{"formula": "Br6 Na1 Rb2 Ru1", "sg": "P21/c, monoclinic", "case": "double counting: following, kelvin: 600", "xc": "PBEsol+DMFT at 600 K", "spectral weight on magnetic ions normalised to the total at the poorer edge of the DMFT energy gap, assigned 0 if there is no gap or a broad band sets it [%]": 75}
{"formula": "VAs (vanadium arsenide)", "sg": "I41md, tetragonal", "xc": "r²SCAN+rVV10", "shear modulus G [GPa]": 90, "E [GPa]": 212}
{"formula": "(110)-oriented bcc tantalum metal surface", "xc": "r²SCAN+rVV10", "surface energy γ [J/m²]": 2.87, "observed": "Ta (Im-3m): mean surface energy 2.5 J/m² (solid-vapor, at the melting point)"}
{"formula": "RbPb26Se26F", "sg": "Fm-3m", "xc": "r2SCAN", "bulk modulus B [GPa]": 48}